PBEsol run on trigonal TlHgCsCl₆ [P312], under uniaxial strain of +1% in the [112̄0] direction finished: electron effective mass m* = 0.86 m_e
HLE16 run on cubic ZnCdCs₂F₆ [Fm3̄m] finished: electron effective mass m* = 0.57 m_e
SCAN+rVV10 run on triclinic AuIn₃O₆ [P1̄], at 2 gigapascals finished: electron effective mass m* = 0.23 m_e
r²SCAN+D3(BJ) run on triclinic C₂₀H₁₇N₃O₃ [P1], at 2 gigapascals (remark: doubtful) finished: electron effective mass m* = 4.69 m_e
r²SCAN run on R-Nb₂O₅ finished: electron effective mass m* = 0.67 m_e [measured: Nb2O5 (phase not stated): electron mass = 3 m_e (density-of-states)]
PBEsol run on tetragonal AlScMgTe₄ [I4̄], under uniaxial strain of -0.5% in the [110] direction finished: electron effective mass m* = 0.50 m_e
GLLB-SC run on orthorhombic SnZnN₂ [Pna2₁], lattice fixed to that of ZnGeN₂ finished: electron effective mass m* = 0.13 m_e
TPSS run on wurtzite CdSe finished: electron effective mass m* = 0.08 m_e [measured: electron mass = 0.13 m_e (wurtzite, 300 K)]
HSE06 run on trigonal Hf₂Al₂BaO₈ [P3̄] finished: electron effective mass m* = 0.50 m_e
AM05 run on orthorhombic KCO₂H [Cmcm], (100) in-plane biaxial strain of +2% finished: electron effective mass m* = 2.02 m_e
WC run on orthorhombic Cd₃PbSeTe₃ [Pmm2], (001) in-plane biaxial strain of +0.5% finished: electron effective mass m* = 0.25 m_e
r²SCAN run on double perovskite Ba₂LiO₆I finished: electron effective mass m* = 0.60 m_e
SCAN run on orthorhombic Cs₂Te₃ [Cmc2₁] finished: electron effective mass m* = 0.42 m_e
r²SCAN run on wurtzite GaP, shear strain of +2.25% between the [11̄00] and [112̄0] directions finished: electron effective mass m* = 0.33 m_e [measured: GaP (F-43m): electron mass = 0.25 m_e (n-type, cyclotron mass, B along [100], pulsed-field cyclotron resonance)]
r²SCAN run on ilmenite-type ZnSiO3 [R-3], +3.6% uniaxial strain along [0001] finished: electron effective mass m* = 0.36 m_e
r²SCAN run on KBa2BiO5 [Immm], -1.5% biaxial strain in the (010) plane finished: electron effective mass m* = 0.76 m_e
r²SCAN+rVV10 run on orthorhombic Zn₄SSe₃ [Pmm2] finished: electron effective mass m* = 0.14 m_e
HSE06 run on rhombohedral MgFr₄P₂ [R3̄m] finished: electron effective mass m* = 0.21 m_e
HSE06+D3(BJ) run on As2S2Se [R3m] finished: electron effective mass m* = 0.23 m_e
HSE06 run on NaScPb2O6 [R3] finished: electron effective mass m* = 0.37 m_e
PBEsol run on tetragonal InAlAgLiS₄ [I4̄] finished: electron effective mass m* = 0.26 m_e
rev-vdW-DF2 run on trigonal Ge₃SeTe₂ [P3m1] finished: electron effective mass m* = 0.30 m_e
PBEsol run on Zn2Si2SbPAs2 [C2] finished: electron effective mass m* = 0.15 m_e
r²SCAN+D4 run on tetragonal Al₄GaAs₂Sb₃ [I4̄m2], (001) in-plane biaxial strain of -1% (remark: doubtful) finished: electron effective mass m* = 0.20 m_e
r²SCAN run on triclinic Zn₂Ge₂AsP₂Sb [P1] (remark: doubtful) finished: electron effective mass m* = 0.08 m_e
GLLB-SC run on tetragonal Be₂SSe [I4̄2d], -3% biaxial (100) strain at constant perpendicular cell length (remark: doubtful) finished: electron effective mass m* = 0.35 m_e
rev-vdW-DF2 run on monoclinic Ga₂PdF₈ [C2/m] (remark: doubtful) finished: electron effective mass m* = 4.65 m_e
HSE06+D3(BJ) run on C10H8N2S [P-1], at 4.5 GPa finished: electron effective mass m* = 2.31 m_e
rev-vdW-DF2 run on LiAsO2 [P4/nmm] finished: electron effective mass m* = 0.25 m_e
r²SCAN-L run on trigonal AlSiO₃ [P3̄1m], (0001) in-plane biaxial strain of +0.5% (remark: doubtful) finished: electron effective mass m* = 1.23 m_e
MN12-SX run on tetragonal GaAuS₂ [I4̄2d] finished: electron effective mass m* = 0.12 m_e
SCAN+rVV10 run on fcc Ar [Fm-3m] finished: electron effective mass m* = 0.53 m_e [measured: electron mass = 0.45 m_e (solid, from Wannier series of methyl iodide impurity, impurity absorption spectra)]